DFT results

Compound & Symmetry & System & Theory & Remark & VBM depth below vacuum [eV] \\
\hline
AlYMgGe$_{2}$(11$\bar{2}$0) surface & P3m1 & thickness t = 8.5 Å & MVS & - & 4.09 \\
AcHO$_{2}$(100) surface & P2$_{1}$ & thickness t = 17.0 Å & HSE06 & - & 5.30 \\
Cd$_{3}$STe$_{2}$(100) surface & Imm2 & thickness t = 11.1 Å & PBEsol & - & 5.45 \\
Al$_{2}$GaP$_{3}$(10$\bar{1}$0) surface & P31m & thickness t = 17.3 Å & HSE06 & - & 6.03 \\
LaAt$_{3}$ & - & I-for-At substitution (2-fold site) in a sheet, sublattice concentration 1/24 & HSE06 & - & 6.11 \\
ZnMg$_{2}$O$_{3}$(010) surface & Cmmm & thickness t = 6.4 Å & r2SCAN+rVV10 & - & 4.51 \\
LiO$_{2}$Cl & P4$_{2}$/ncm & atomically thin sheet, 1-layer slab & PBEsol+D3(BJ) & - & 4.43 \\
BiSbSeTe$_{2}$ & R3m & atomically thin sheet, N = 3 layers & rSCAN & doubtful & 5.59 \\
gray arsenic & - & atomically thin sheet, N = 2 layers & r2SCAN+D3(BJ) & - & 5.23 \\
Ga$_{2}$In$_{2}$S$_{5}$Se(100) surface & C2 & thickness t = 18.6 Å & r2SCAN & doubtful: the cells may differ in a second way, such as a distortion that only some of them made, so their differences needn't come from the stated change & 6.38 \\
titanium disulphide (TiS$_{2}$) & P6$_{3}$mc & atomically thin sheet, 1-layer slab & r2SCAN+D3(BJ) & - & 6.07 \\
ZnTlCl$_{3}$(001) surface & C2/m & thickness t = 9.7 Å & HSE12 & - & 8.07 \\
AlCdAgTe$_{3}$(010) surface & Cm & thickness t = 8.9 Å & PBEsol & - & 5.27 \\
TlCNS & Pbcm & (010) surface, 16.7 Å film & TM & - & 5.65 \\
sodium monouranate (Na$_{2}$UO$_{4}$) & Pbam & (100) face, thickness t = 8.5 Å & HISS+SOC & - & 7.24 \\
SbSeCl & P3m1 & atomically thin sheet, N = 2 layers & rVV10 & doubtful & 5.25 \\